First-principles data

PBEsol predicts that Si2GeC (I212121, orthorhombic) has a ΔEf of 0.22 eV per atom.
PBEsol gives wurtzite zinc(II) sulfide(11-20) (film thickness 9.5 Å) an avg. NN distance rNN of 2.277 angstrom, a slab thickness between the outermost nuclei of 7.818 angstrom and a shortest interatomic contact of 2.233 angstrom.
PBE gives ScGa3O6 (R-3, rhombohedral) (remark: doubtful: it includes the strain energy of another functional's geometry) a ΔEf of -2.13 eV per atom.
PBE predicts that Sr3CdF8 (Pm-3m, cubic) has a lattice parameter a of 5.766 angstrom.